DFT results

## polar orthorhombic ZrO2 (space group Pca2₁), coherently strained (111) film, +1% biaxial, single ferroelectric domain, 1-axis long, 3-axis parallel to the fluorite-referenced polarization
PBEsol results
remark: not checked against measurements
piezoelectric constant e33: -1.48 C/m²
piezoelectric constant e31: -1.90 C/m²
piezoelectric constant e32: -1.85 C/m²
piezoelectric constant e15: -0.32 C/m²
piezoelectric constant e24: 0.79 C/m²

## the reaction Ir(CO)3* → Ir(CO)2* + CO* on Al/Ir-terminated IrAl(110)
r2SCAN+rVV10//rev-vdW-DF2 results
remark: the same calculation in rev-vdW-DF2 missed its lab check
activation barrier from the adsorbed reactant: 0.09 eV

## wurtzite aluminum nitride, Ge dopant on a N site, N↑ − N↓ equivalent to 1 μB at q = 0 and 0 μB at q = -1
HISS results
remark: such values missed their lab check
vertical emission energy if radiative (electron capture at charge 0): 2.44 eV
vertical photoionization energy (electron release from charge -1): 3.95 eV
vertical emission energy if radiative (hole capture at charge -1): 2.67 eV
vertical photoionization energy (hole release from charge 0): 4.18 eV

## Na-Ga co-doped wurtzite ZnO with 25% Na and 25% Ga on the cation sites, fully relaxed, single Zn24Na12Ga12O48 SQS
r2SCAN+rVV10 results
remark: this method missed its lab check; the gap is narrow, which makes responses unsure
optical permittivity perpendicular to c: 3.89
optical permittivity along c: 3.95

## SiCl4 on Si(111) whose top Si atoms each carry one Cl, non-dissociative adsorption, θ = 0.87 nm⁻²
ωB97M-V//r2SCAN+rVV10 results
remark: not checked against measurements
adsorption energy (negative if bound): -0.35 eV

## (31-42) twin boundary of WC-structured TaN
PBEsol results
remark: not checked against measurements; a lower structure may exist
grain boundary energy: 3.235 J/m²

## polar orthorhombic (Pca21) HfO2 with Zr on 25% of the cation sites, stress-free, one quasi-random Hf24Zr8O64 cell, uniform polarization reversal with oxygen crossing the cation planes, through Pbcm
r²SCAN results
remark: not checked against measurements
switching barrier: 171.7 meV per formula unit
energy of the reversed state relative to the start, with the dopants left in place: 0.0 meV per formula unit
spontaneous polarization (half the charge switched along c): 68.9 μC/cm²

## pristine Ru(0001), reaction Ru(PhEt)(Et-chd) → Ru(PhEt)* + Et-chd* (Ru(PhEt)(Et-chd) = (1-ethyl-1,4-cyclohexadiene)(ethylbenzene)ruthenium), lateral cell area: 1.01 nm²
RPBE//r2SCAN+rVV10 results
remark: r2SCAN+rVV10 missed its lab check on barriers; a higher saddle may lie on the way
transition-state energy (relative to the separated reactants): 0.76 eV

## dried amorphous SiO2, with strained, exposed Si and 1.4 free OH per nm², surface O atom (bonded to Si, and to Si of the adsorbate; 2.5 Å below the adsorbate-free surface's top heavy atom) beside reacted trisilylamine (split into H6NSi2 (on Si) and SiH3 (on O)), coverage 0.69 per nm²
r2SCAN ΔSCF on r2SCAN+rVV10 geometries results
remark: its lab check passed, but had no case like this; one small patch, and a learned potential made the glass; the surface is metastable, as it has a lower form; other products may be lower
core-level O 1s binding energy (from the vacuum level of the adsorbate-free surface, calibrated to one measured line): 537.80 eV
core-level O 1s binding-energy shift (relative to the substrate's own line): -0.37 eV
initial-state part of the O 1s shift (relative to the substrate's own line): -0.18 eV
final-state (screening) part of the O 1s shift (relative to the substrate's own line): -0.19 eV

## amorphous In-Ga-Zn-O (In:Ga:Zn = 3:1:2), O atom (bonded to 2 In and 2 Zn at 1.94 to 2.27 Å), pristine, quenched model 5
r2SCAN with semicore states results
remark: such values missed their lab check; a learned potential made the glass
quadrupole coupling C_Q of ¹⁷O: 0.81 MHz

## cubic Ta (tantalum metal) in #229, B atoms randomly occupying interstitial sites, N_defects/N_sites = 6.0/100
PBEsol results
typical distance from B to the nearest B: 4.16 Å
typical distance from B to the nearest Ta: 2.10 Å
typical distance from Ta to the nearest Ta: 2.76 Å

## pristine Cu(111), reaction [CH3S]* + Hf(NMe2)4 → NMe2* + [CH3S]Hf(NMe2)3 (Hf(NMe2)4 = tetrakis(dimethylamido)hafnium) at a full inhibitor layer of methanethiol (bound by MeSH → CH3S* + ½ H2; 6.1 per nm²), less one molecule per cell,, 10 Pa gas pressure, 1.48 nm² cell
transition-state theory on rev-vdW-DF2//r2SCAN+rVV10 results
remark: not checked against measurements; with estimated vibrations
log10 of the net rate per site in s⁻¹, ignoring competing reactions (150 °C): -10.4
log10 of the net rate per site in s⁻¹, ignoring competing reactions (250 °C): -9.4
log10 of the net rate per site in s⁻¹, ignoring competing reactions (350 °C): -8.7

## amorphous InGaZnO4 of low density (5.24 g/cm³), O atom (bonded to 1 In, 1 Ga and 1 Zn; 2.96 Å from the defect) at an O vacancy holding one H (charge -1; as H on metal; the missing O was bonded to 1 In and 2 Zn; nearest metals Zn at 1.9 Å, In at 2.4 Å, Zn at 2.8 Å, Ga at 3.2 Å and Ga at 3.4 Å)
r²SCAN results
remark: such values missed their lab check; a learned potential made the glass; metals trap two of the electrons, and in HSE06 such forms are almost never as stable as charge +1
quadrupole coupling C_Q of ¹⁷O: 4.34 MHz
field-gradient asymmetry η: 0.72

## layered hexagonal (held flat) Al0.75Sc0.25N with Y on 8.33% of the cation sites, clamped to the wurtzite phase's (0001) plane at +3% biaxial strain, one quasi-random Al32Sc12Y4N48 cell
r2SCAN+rVV10 results
mean Bader charge of Al: 2.51 e
mean Bader charge of Y: 1.94 e
mean Bader charge of Sc: 1.87 e
mean Bader charge of N: -2.30 e

## hydroxylated β-Ga2O3(010), with 5.8 terminal OH and 5.8 bridging OH per nm², reaction O-H* + ZrCl4 → O-ZrCl3* + HCl (first ligand exchange), 1.37 nm² cell
RPBE//r2SCAN+rVV10 results
remark: not checked against measurements; other bonds change too
reaction energy (from the separated reactants to the separated products): -0.07 eV
reaction energy (from the separated reactants to the adsorbed products, before desorption): 0.02 eV
desorption energy of the gaseous product: -0.08 eV

## amorphous TiO2 surface bearing 4.1 OH groups per nm², tetrakis(dimethylamido)titanium adsorbed on a full inhibitor layer of aniline (bound by aniline + OH* → C6H6N* + H2O; 2.7 per nm²), less one molecule per cell,, lateral cell area: 1.46 nm²
transition-state theory on HSE06-D3(BJ)//r2SCAN+rVV10 results
remark: not checked against measurements; one patch of a glass that a learned potential made; with estimated vibrations
Arrhenius activation energy of molecular desorption (250 °C): 1.52 eV
log10 of the rate constant of molecular desorption in s⁻¹ (150 °C): 3.2
log10 of the rate constant of molecular desorption in s⁻¹ (250 °C): 6.7
log10 of the rate constant of molecular desorption in s⁻¹ (350 °C): 9.0

## NiSi(010) (clean surface, Pnma indexing, b = shortest axis), surface Ni atom (bonded to 4 Si, and to Cl and Mo of the adsorbate; 0.4 Å above the adsorbate-free surface's top heavy atom) beside intact adsorbed MoO2Cl2, at a coverage of 0.89/nm²
PBEsol ΔSCF on r2SCAN+rVV10 geometries results
remark: its lab check passed, but had no case like this; the thin slab distorts; the surface is metastable, as it has a lower form
core-level Ni 2p3/2 binding-energy shift (relative to the substrate's own line): -0.79 eV

## gaseous Pd(hfac)2, name: bis(hexafluoroacetylacetonato)palladium
binary-encounter-Bethe (BEB) theory on Hartree-Fock orbitals with an ωB97M-V threshold results
remark: not checked against measurements; Hartree-Fock's electronic state may differ from DFT's
total electron-impact ionization cross section at 70 eV: 30.4 Å²
total electron-impact ionization cross section at 100 eV: 32.9 Å²
total electron-impact ionization cross section at 200 eV: 30.3 Å²
total electron-impact ionization cross section at 500 eV: 20.0 Å²
total electron-impact ionization cross section at 1000 eV: 12.8 Å²

## F-terminated m-HfO2(-111) (18.3 F nm⁻²), C atom (bonded to 3 H and N; one of 8 alike) of intact adsorbed Hf(NMe2)4, at a coverage of 0.76/nm²
HSE06 ΔSCF on r2SCAN+rVV10 geometries results
remark: its lab check passed, but had no case like this; the surface is metastable, as it has a lower form; a bond of the surface opens
core-level C 1s binding energy (from the vacuum level of the adsorbate-free surface, calibrated to one measured line): 292.40 eV

## silicon nitride wet-etch step in which aqueous H3O⁺ breaks the Si-N bond of the model cluster Si(NH2)F2-NHSiH3 by acid hydrolysis, 3 additional explicit H₂O, etchant at 1 mol L⁻¹, associative reaction path
LC-ωPBE-D3(BJ)/SMD//B3LYP-D4 results
remark: this method missed its lab check; probably overstates the barrier, as another protonated group would leave first; ωB97M-V's Si-N barriers are far below those from measured etch rates
Gibbs energy barrier at 25 °C (largest rise from the reactants or any minimum reached first): 47.8 kJ/mol
log10 of the Eyring rate per bond in s⁻¹ (25 °C, 1 mol/L of etchant): 4.4

## otherwise clean Si(001)-2×1, with one Sn atom just under the site, reaction H* + H* → H2(g) (recombinative desorption) at the two atoms of one dimer (Si-H and Si-H), 2.36 nm² cell
transition-state theory on HSE06-D3(BJ)//r2SCAN+rVV10 results
remark: r2SCAN+rVV10 missed its lab check on barriers
log10 of the rate constant of crossing the barrier in s⁻¹ (400 °C): -4.3
log10 of the rate constant of crossing the barrier in s⁻¹ (600 °C): -0.2
log10 of the rate constant of crossing the barrier in s⁻¹ (800 °C): 2.4
log10 of the rate constant of crossing the barrier in s⁻¹ (1000 °C): 4.1

## IrCp(CO) adsorbed on Ir(211)
optB88-vdW//rev-vdW-DF2 results
remark: the same calculation in rev-vdW-DF2 missed its lab check
formation energy (against Ir(s), CH4(g), H2O(g) and H2(g)): 4.47 eV

## isolated C⁰–W⁰ atom pair, lowest electronic state found, relative to the separated-atom limit
scalar-relativistic PBE0 results
remark: not checked against measurements
interaction energy (0.5 Å apart): 674.3 eV
interaction energy (0.6 Å apart): 374.6 eV
interaction energy (0.7 Å apart): 213.5 eV

## Sn_Si in MoSi2(112) (tetragonal phase, Si termination, depth 4.4 Å)
RPBE on rescaled rev-vdW-DF2 geometries results
remark: the same calculation in rev-vdW-DF2 missed its lab check on pure metals
substitution energy (Sn taken from solid α-Sn, Si returned to solid Si): 1.96 eV

## the reaction CH2C* → CHC* + H* on Si-terminated CoSi2(111)
optB88-vdW//rev-vdW-DF2 results
remark: the same calculation in rev-vdW-DF2 missed its lab check
activation barrier from the adsorbed reactant: 1.19 eV

## monoclinic ordered Ga0.125Al0.875N in #8, Ni dopant on an Al site, ordered-alloy cell, site 2a, N coordination number 4, mean interatomic distance to these N atoms 1.90 Å
r²SCAN results
local moment on the Ni atom (charge +1, in its PAW sphere): 1.35 μB
local moment on the Ni atom (charge 0, in its PAW sphere): 1.79 μB
local moment on the Ni atom (charge -1, in its PAW sphere): 1.57 μB
local moment on the Ni atom (charge -2, in its PAW sphere): 0.94 μB

## an isolated pair of neutral Ge and Bi atoms, lowest electronic state found, head-on collision, by centre-of-mass energy
scalar-relativistic Hartree-Fock results
remark: not checked against measurements; lacks spin-orbit coupling, which matters here
distance of closest approach (at 1 eV): 2.152 Å
distance of closest approach (at 3 eV): 1.974 Å
distance of closest approach (at 10 eV): 1.728 Å
distance of closest approach (at 30 eV): 1.472 Å
distance of closest approach (at 100 eV): 1.185 Å

## the Σ15 (5-12)[11-2] symmetric tilt grain boundary in bcc Fe
PBEsol results
remark: not checked against measurements; the boundary has opposed moments
work of separation: 4.32 J/m²

## Σ29 (730)[001] symmetric tilt grain boundary in fcc Rh
r²SCAN results
shortest Rh-Rh distance: 2.34 Å

## wurtzite AlN containing 33.3 at.% gadolinium relative to total cations, single-domain, fully relaxed Al32Gd16N48 supercell, one special quasi-random structure
LDA results
remark: not checked against measurements
elastic constant C11: 244 GPa
elastic constant C12: 132 GPa
elastic constant C13: 124 GPa
elastic constant C33: 230 GPa
elastic constant C44: 66 GPa

## amorphous In-Zn mixed oxide with a molar In-to-Zn ratio of 1:2, O atom (bonded to 1 In and 3 Zn; 3.68 Å from the defect) at interstitial H (charge +1; as a hydroxyl; nearest metals Zn at 2.4 Å, Zn at 2.6 Å, Zn at 2.6 Å, In at 2.7 Å and Zn at 2.8 Å)
r²SCAN results
remark: such values missed their lab check; a learned potential made the glass
quadrupole coupling C_Q of ¹⁷O: 2.12 MHz
field-gradient asymmetry η: 0.34

## wurtzite GaN with Lu on 16.7% of the cation sites, stress-free, one quasi-random Ga40Lu8N48 cell, uniform polarization reversal through the layered hexagonal structure
r2SCAN+rVV10 results
remark: not checked against measurements
switching barrier: 352.1 meV per formula unit
energy of the reversed state relative to the start, with the dopants left in place: 1.5 meV per formula unit
spontaneous polarization (half the charge switched along c): 123.2 μC/cm²